Calculated properties

| Compound | Space group | System | Theory | Remark | Result |
|---|---|---|---|---|---|
| CH4 adsorbed on 4H-SiC(000-1), with one H on each top C atom | - | coverage 1.02 per nm², intact | RPBE-D3//r²SCAN+rVV10 | not checked against measurements | adsorbate binding energy E_b (more negative = stronger binding) -0.15 eV |
| amorphous InGaO_x (In/Ga = 1/2) | - | O atom (bonded to 1 In and 2 Ga; 3.11 Å from the defect) at interstitial H (charge +1; as a hydroxyl; nearest metals Ga at 2.5 Å, In at 2.9 Å, In at 2.9 Å, Ga at 3.0 Å and Ga at 3.2 Å) | DFT (r2SCAN) | such values missed their lab check; a learned potential made the glass; the structure isn't a minimum in HSE06 | ¹⁷O NMR quadrupolar coupling parameter C_Q 3.92 MHz; η_Q 0.45 |
| rock salt AlN with B on 4.17% of the cation sites and Y on 4.17% of the cation sites | - | stress-free, one quasi-random Al44B2Y2N48 cell | r²SCAN+rVV10 | - | average Bader charge per Al atom 2.54 e; average Bader charge per Y atom 1.98 e; average Bader charge per B atom 2.26 e; average Bader charge per N atom -2.50 e |
| silicon dangling bond back-bonded to three silicon atoms near the interface of Al₂O₃ with Si(001) | - | 0.5 Å into the Si from interface 2, the lower (001) face of Si against Al2O3, total charge 0, reaction: among the atoms of Si• + HCl, a step that breaks O-H | RPBE | one path at one site in one model; a more direct path may be much lower; more than one step, with one saddle converged; the path dips below its end; not checked against measurements | back-reaction barrier, E_b,rev 0.18 eV |
| a free-standing (11-20) film of 8 cation layers cut from hexagonal (P-3m1) La2O3 | - | indexed on a 3.9 × 3.9 × 6.1 Å cell, with 4 H2O taken up on each face per 41 Å² cell | r²SCAN+rVV10 | not checked against measurements; some molecules are loosely bound and turn easily; sensitive to the arrangement of H | mean bond distance from O to its 3 nearest-neighbor cations at the surface where the vacuum level is lower 2.28 Å; average Bader charge of O bonded to 3 cations at the surface with the lower vacuum level -1.32 e; ⟨d(OH–cation)⟩ for OH bound to 1 cation (lower-vacuum-level surface) 2.50 Å; average Bader charge of OH bonded to 1 cation on the surface with the lower vacuum level -0.73 e; average bond length of 2-fold cation-coordinated OH at the termination with the lower vacuum level 2.52 Å; average Bader charge of OH bridging 2 cations on the termination with the lower vacuum level -0.74 e |
| OH⁻-induced splitting of GeH(SiH₃)F-SiH₃ (SiGe model cluster) at its Ge–Si bond under aqueous conditions | - | 3 additional explicit H₂O, etchant at 1 mol L⁻¹, associative reaction path | ωB97M-V/SMD//B3LYP-D4 | this method missed its lab check; the change with temperature is unreliable; ωB97M-V's barriers for Ge and SiGe are far above those from measured etch rates | activation free energy at 80 °C (largest rise from the reactants or any earlier minimum) 110.3 kJ mol⁻¹; log10 of the pseudo-first-order Eyring rate constant per bond in s⁻¹ at 80 °C and 1 mol/L etchant -3.4 |
| aluminum (Al) | Fm3̄m, no. 225 | Mo diffusion via vacancies, replacing aluminum, with an aluminum-site vacancy as its partner | RPBE on r²SCAN geometries | the same calculation in r2SCAN missed its lab check on differences between solutes | diffusion activation energy at the equilibrium vacancy concentration 2.70 eV; E_a for diffusion at constant c_v 2.16 eV |
| inward diffusion of B at the Ni-terminated δ-Ni2Si(100) surface | - | axes b < a < c, 1.9 B atoms/nm², from its most stable site on the surface to that up to 2.15 Å deep | RPBE + harmonic transition-state theory on rescaled rev-vdW-DF2 geometries and vibrations | not checked against measurements | lg(k/s⁻¹) at 200 °C 5.7; lg(k/s⁻¹) at 300 °C 6.9; lg(k/s⁻¹) at 400 °C 7.7 |
| surface step Si₃H₈* → SiH₃SiH₂* + SiH₃* on Si-terminated tetragonal WSi₂(112) with a preadsorbed CO coverage of 9.6 nm⁻² | - | lateral cell area: 1.24 nm² | harmonic transition-state theory on rev-vdW-DF2 | this method missed its lab check on clean surfaces' barriers; the surface itself rearranges; the layer rearranges into a lower form than its reference; the layer has a lower arrangement that the search missed; counts from the reactant's rearranged layer; the search may have missed a lower arrangement of the layer; may include a further rebuilding of the surface; the layer is metastable; a lower path may have been missed; no saddle, and the path may rise further | lg(k_fwd/s⁻¹) at 200 °C -15.4; lg(k_fwd/s⁻¹) at 300 °C -10.3; lg(k_fwd/s⁻¹) at 400 °C -6.7 |
| BiSbTe3 | P2/m | Co on Bi's site, an ordered alloy | hybrid DFT (HSE06) | - | d_NN(Co–Te) at q = -1 2.77 Å; Co dopant offset from the lattice site at q = -1 0.09 Å; d_NN(Co–Te) at q = -2 2.74 Å; Co dopant offset from the lattice site at q = -2 0.04 Å |
| silicon (Si) | - | N-Pt pair (NSi–PtSi), overall spin moment 0 μB when the defect charge is +1, 1 μB when it is 0 | HSE06 + one-dimensional multiphonon theory | one charge is never the lowest (negative U); from an extrapolated curve; other routes probably dominate; such values missed their lab check badly, and real capture can be far faster | σ_n (direct multiphonon, 300 K, q = +1) 1.1e-20 cm²; σ_n (direct multiphonon, 150 K, q = +1) 1.6e-22 cm²; σ_n (direct multiphonon, 450 K, q = +1) 1.8e-19 cm²; electron capture coefficient C_n at 300 K by direct multiphonon capture, initial charge state +1 2.3e-13 cm³/s; thermal activation energy of σ_n near 300 K, electron capture at q = +1 0.18 eV |
| wurtzite GaN alloyed with Sr and Si at 25% and 25% of the cation sites, respectively | - | zero pressure, one Ga₂₄Sr₁₂Si₁₂N₄₈ SQS, single-domain state | DFT-LDA | not checked against measurements | elastic tensor component C11 219 GPa; elastic tensor component C12 111 GPa; elastic tensor component C13 86 GPa; elastic tensor component C33 257 GPa; elastic tensor component C44 66 GPa |